Calculated properties

formula & symmetry & case & functional & ¹⁷O Fermi contact term [MHz] & anisotropic part b of the ¹⁷O hyperfine interaction (A∥ = a_iso + 2b) [MHz] & ¹⁷O quadrupole coupling constant [MHz] & net spin within the atom's Voronoi cell [electrons] \\
\hline
beta-Ga2O3 & C2/m & Ca on Ga's site next to Cl on O's site, charge +2, spin 1, on the Ga site with 4 O at a mean 1.84 Å and the O site with 3 Ga at a mean 1.91 Å, about C1 symmetry, nucleus: O with 3 Ga at 1.89 to 2.04 Å, 5.38 Å from the atom with the most spin & PBEsol on HSE06 geometries & -15.9 & -37.2 & -4.09 & 0.474 \\